DFT results

Compound	Space group	System	Theory	Remark	E_form [eV]
Ti4TaN4	I4/m	neutral tantalum vacancy (V_Ta), pure-element reservoirs, 36-atom supercell	MS0	doubtful: it includes the strain energy of another functional's geometry	1.8
dolomite-type CaB2SnO6	-	neutral boron vacancy (V_B), pure-element reservoirs, 40-atom supercell	LDA	doubtful: it includes the strain energy of another functional's geometry	11.2
SrMg2Rh2	P4/mbm	neutral antisite strontium on the magnesium sublattice (Sr_Mg), pure-element reservoirs, 30-atom supercell	r2SCAN	-	1.3
Sc5Al3	P4/mmm	neutral Al vacancy (site 2 of 2), 32-atom cell, Sc-rich	r2SCAN+rVV10	doubtful: it includes the strain energy of another functional's geometry	1.5
Nb3Fe7CoAl	P3m1	neutral niobium vacancy (V_Nb) (next to 12 Fe and 4 Nb), pure-element reservoirs, 36-atom supercell	HSE06	not the ground state; doubtful: it includes the strain energy of another functional's geometry	3.1
Hf3Ti5Si8	Pm	neutral titanium vacancy (V_Ti) (site 4 of 5), pure-element reservoirs, 32-atom supercell	PET-OMat-S (machine-learned potential)	-	3.1
ScAl2N3	Cm	neutral fluorine at an interstitial site (F_i), pure-element reservoirs, 36-atom supercell	r2SCAN	-	-0.8
AlB2-type ScZn2	-	neutral antisite zinc on the scandium sublattice (Zn_Sc), scandium-rich, 36 atoms/cell	r2SCAN	-	2.2
Pt5Se9Te	P3m1	neutral antisite selenium on the platinum sublattice (Se_Pt) (site 3 of 5), pure-element reservoirs, 60-atom supercell	rVV10	-	1.5
Y4P3Se	I4/mmm	neutral P interstitial, 32-atom cell, from the pure elements	BLYP	doubtful: it includes the strain energy of another functional's geometry	3.9
MgLa2Au3Ga4	P-4m2	neutral gallium vacancy (V_Ga) (site 3 of 3), pure-element reservoirs, 30-atom supercell	r2SCAN	-	1.4
TiNbCo4Ag2	P-4m2	neutral cobalt vacancy (V_Co) (next to 4 Ag, 4 Co and 4 Nb), pure-element reservoirs, 32-atom supercell	PBEsol	-	1.6